Computed values

strontium acetylide-I by PBEsol0 → computed direct band gap 4.471 eV
Nb4AsP3 in Cm by hybrid DFT (HSE06) → E_form -1.1 eV per atom
ZrNbSn2Sb2 in P4mm by HSE12 → lowest Γ-point phonon frequency excluding acoustic modes (imaginary reported as negative) 85.11 cm⁻¹
Cd4STe3 in P3m1 by DFT (r2SCAN) → E_form -0.6 eV per atom
Ba2Zn2SiPb in P-6m2, +2.25% shear strain between [1-100] and [11-20] by DFT (r2SCAN) (remark: without LO-TO splitting) → top zone-centre optical mode 226 cm⁻¹
Pb5Ge2Si3 in R3m by DFT (r2SCAN) → electronic density of states near the Fermi level (within about 0.2 eV) 0.429 states/eV per atom
PdSnF6 in R-3m by PBEsol+DMFT → computed band gap 1.0 eV
Na2BaP2 in I4/mmm by PET-OMAD-S (machine-learned potential) → K0 34 GPa
Ti4Pt4Pb3Si in Amm2, in the Ti4Pt4Ge3Si lattice by hybrid DFT (HSE06) → computed direct band gap 1.190 eV
ordered Mg0.75Zn0.25Se0.25Te0.75 in Pm by DFT (PBEsol) → computed band gap 1.4 eV
Ca2Ga3Ge in Cm by r2SCAN-L → electronic density of states near the Fermi level (within about 0.2 eV) 0.353 states/eV per atom
Pb4CGe3 in P-4m2, biaxially strained by +3% in the (001) plane by HSEsol → computed band gap 0.0 eV